{"compound": "LiTaI₆", "space_group": "R3̄", "method": "r2SCAN+rVV10", "G [GPa]": 12, "Young's modulus [GPa]": 30}
{"compound": "Ta₉RhSb₂", "space_group": "P3̄c1", "method": "r2SCAN+rVV10", "G [GPa]": 99, "Young's modulus [GPa]": 258}